Calculated properties

Formula, Symmetry, Theory, Result
hexagonal Ta2GeB, #194, r2SCAN, interband ε2 (0.5 eV) 19; interband ε2 (0.75 eV) 19; interband ε2 (1 eV) 19; interband ε2 (1.25 eV) 19; interband ε2 (1.5 eV) 19; interband ε2 (2 eV) 17
monoclinic Cu5IrCl12, #12, r2SCAN+U+rVV10, "electrons per atom (filled shells, Cu 3d) 9.5; band centre from the Fermi level (filled shells, Cu 3d) -3.85 eV; electrons per atom (filled shells, Ir 5d) 7.4; band centre from the Fermi level (filled shells, Ir 5d) -2.91 eV; electrons per atom (filled shells, Cl 3p) 5.4; band centre from the Fermi level (filled shells, Cl 3p) -3.73 eV"
orthorhombic NaAuThTe3, #63, HSE06, calculated least direct gap 1.35 eV; calculated band gap with spin-orbit coupling 1.20 eV; calculated least direct gap with spin-orbit coupling 1.20 eV
monoclinic TlIn2WF8, #12, r2SCAN+U, formation energy -2.33 eV per atom